| Crystal | Space group | System | Theory | Remark | Result |
|---|---|---|---|---|---|
| In3Pd2 | P-3m1 | iron incorporated on the palladium sublattice (Fe_{Pd}), substitution level 1/12 | r2SCAN+rVV10 | - | spin polarisation near the Fermi level -7.05 %; cell spin magnetic moment 2.363 μB; highest spin magnetic moment among all atomic sites 2.546 μB |
| (100)-oriented CoLuH3 surface | Cmcm | thickness t = 5.3 Å | PBEsol | doubtful | spin polarisation near the Fermi level 0.49 % |
| VW3S4Te4 | P3m1 | - | LDA | - | spin polarisation near the Fermi level -11.47 %; highest spin magnetic moment among all atomic sites 0.619 μB |
| NiI3 | R-3 | sheet, 1 layer | HSE06+D3(BJ) | - | spin polarisation near the Fermi level 94.39 %; highest spin magnetic moment among all atomic sites 1.345 μB |
| (010)-oriented Al4Cu5Co surface | C2/m | thickness t = 4.0 Å | HSE06 | - | spin polarisation near the Fermi level 0.28 %; highest spin magnetic moment among all atomic sites 1.903 μB |
| Mn2Fe3Ni5 | P2/m | - | vdW-DF | - | spin polarisation near the Fermi level 13.30 %; highest spin magnetic moment among all atomic sites 2.481 μB |
| Cu3Au12Mn | P4/mmm | neutral copper-on-gold antisite (Cu_{Au}) (site 1 of 5), simulation box of 32 atoms | PBEsol | - | spin polarisation near the Fermi level -11.39 %; cell spin magnetic moment 8.963 μB; highest spin magnetic moment among all atomic sites 4.132 μB |
| HfCoNiGa | F-43m | (110) surface, 4.2 Å film | HSE06 | - | spin polarisation near the Fermi level 7.02 %; highest spin magnetic moment among all atomic sites 1.696 μB |
| D022 vanadium trialuminide | I4/mmm | cobalt incorporated on the aluminum sublattice (Co_{Al}) (site 2 of 2), substitution level 1/27 | PBEsol | - | spin polarisation near the Fermi level -11.01 %; cell spin magnetic moment 1.834 μB; highest spin magnetic moment among all atomic sites 0.665 μB |
| (110)-oriented Al5NiFe4 surface | P4/mmm | thickness t = 6.1 Å | PBEsol | doubtful | spin polarisation near the Fermi level -55.21 % |
| Ru3Nb | - | slab cut parallel to the (0001) plane, ca. 9 Å thick, outermost ruthenium exchanged for cobalt | PBEsol | - | spin polarisation near the Fermi level -16.39 %; highest spin magnetic moment among all atomic sites 1.217 μB |
| L12 Ni3Sn | Pm-3m | Cr substituting for Sn, 1 in 8 | r2SCAN+rVV10 | doubtful | spin polarisation near the Fermi level 10.03 %; cell spin magnetic moment 2.781 μB |
| HfNb2TiO8 | C2 | - | PBEsol | doubtful | spin polarisation near the Fermi level 41.74 % |
| FeMn3Hf2 | R-3m | neutral manganese-on-hafnium antisite (Mn_{Hf}), simulation box of 24 atoms | HSE12 | - | spin polarisation near the Fermi level 0.47 %; cell spin magnetic moment 46.58 μB; highest spin magnetic moment among all atomic sites 3.821 μB |
| (0001)-oriented Hg3Eu surface | P6_3/mmc | thickness t = 5.0 Å | MGGAC | not the ground state; doubtful | spin polarisation near the Fermi level 31.15 % |
| CmSe2 | P4/nmm | - | PBEsol | doubtful | spin polarisation near the Fermi level -18.75 % |
| Co4TaZr | F-43m | - | PBEsol | - | spin polarisation near the Fermi level -12.02 %; highest spin magnetic moment among all atomic sites 0.331 μB |
| (11-20)-oriented Co7Fe surface | P-6m2 | thickness t = 3.7 Å | r2SCAN | - | spin polarisation near the Fermi level -66.13 %; highest spin magnetic moment among all atomic sites 3.182 μB |
| In2NiPd9 | P4/mmm | iron incorporated on the palladium sublattice (Fe_{Pd}) (site 3 of 4), substitution level 1/18 | PBEsol | doubtful | spin polarisation near the Fermi level -22.68 %; cell spin magnetic moment 5.208 μB |
| GaCo2V | Fm-3m | iridium incorporated on the cobalt sublattice (Ir_{Co}), 25% Ir substitution | OFR2 | doubtful: the average over energy may be far from the value at the Fermi level itself, and can even change the other way | spin polarisation near the Fermi level 81.06 % |
| alpha-chromium | - | palladium at a substitutional site (Pd_{Cr}), substitution level 1/32 | r2SCAN | doubtful | spin polarisation near the Fermi level 38.84 %; cell spin magnetic moment 4.687 μB; highest spin magnetic moment among all atomic sites 2.754 μB |
| half-Heusler SnNiU | - | zinc incorporated on the nickel sublattice (Zn_{Ni}), substitution level 1/8 | r2SCAN | - | spin polarisation near the Fermi level 84.37 %; cell spin magnetic moment 18 μB; highest spin magnetic moment among all atomic sites 2.142 μB |
| SnCo2Fe3MnSi | P-4m2 | - | PBEsol | doubtful: the average over energy may be far from the value at the Fermi level itself, and can even change the other way | spin polarisation near the Fermi level 16.08 % |
| (0001)-oriented Cu3Ni2Pt surface | R-3m | thickness t = 6.3 Å | r2SCAN+rVV10 | doubtful | spin polarisation near the Fermi level -47.69 % |
| Ti4Rh3Co | P4/mmm | - | r2SCAN | doubtful | spin polarisation near the Fermi level 6.40 % |
| (11-20)-oriented FePtO2 surface | R-3m | thickness t = 8.3 Å | r2SCAN | - | spin polarisation near the Fermi level 15.43 %; highest spin magnetic moment among all atomic sites 3.946 μB |
| (100)-oriented CeKSe4 surface | P4/nbm | thickness t = 12.5 Å | PBEsol | - | spin polarisation near the Fermi level 87.65 %; highest spin magnetic moment among all atomic sites 0.780 μB |
| (0001)-oriented Ni3PtCo2 surface | R-3m | thickness t = 6.2 Å | r2SCAN | doubtful | spin polarisation near the Fermi level -79.93 % |
| SnTi6Sb2 | - | slab cut parallel to the (10-10) plane, ~12 Å thick, indexed on the ordered crystal's axes, outermost Ti replaced by Zr | r2SCAN | - | spin polarisation near the Fermi level -5.92 %; highest spin magnetic moment among all atomic sites 1.015 μB |
| CuPt2 | - | slab cut parallel to the (0001) plane, ca. 13 Å thick, outermost platinum exchanged for nickel | LDA | - | spin polarisation near the Fermi level -59.36 %; highest spin magnetic moment among all atomic sites 0.601 μB |
| CuCo3Nb2 | R-3m | neutral copper vacancy defect (Vac_{Cu}), simulation box of 24 atoms | r2SCAN+rVV10 | - | spin polarisation near the Fermi level -1.44 %; highest spin magnetic moment among all atomic sites 1.743 μB |
| VTiHf3N5 | R3m | neutral vanadium-on-titanium antisite, simulation box of 40 atoms | PBEsol | - | spin polarisation near the Fermi level 0.45 %; cell spin magnetic moment 0.703 μB; highest spin magnetic moment among all atomic sites 0.558 μB |